DFT results

Task: estimate the r2SCAN+rVV10 result for C₂₀H₂₂N₄O₆S₂ (#2).
Answer: stiffness matrix element C11 33.2 GPa, stiffness matrix element C12 11.2 GPa, stiffness matrix element C13 16.9 GPa, stiffness matrix element C22 18.8 GPa, stiffness matrix element C23 8.7 GPa and stiffness matrix element C33 28.5 GPa

Q: What does DFT-HSE06 give for KCaAlF₆ (#74)?
A: The calculated band gap is 9.2 eV.

Task: estimate the DFT-r2SCAN result for Gd2Si2O7 (P21/c).
Answer: avg. spin mag. moment per Gd (own + induced) 7 μ_B

Task: estimate the r2SCAN+rVV10 shifted to the HSE06 gap result for C4H4N2NiO10V4 (Cmcm).
Answer: n(0) 2.38, high-frequency relative permittivity 5.68, zero-frequency electronic birefringence Δn(0) 0.673, Δn at 589 nm 0.621, direct optical absorption onset E_onset at 1 μm⁻¹ 1.66 eV and calculated absorption onset relative to the band gap 0.04 eV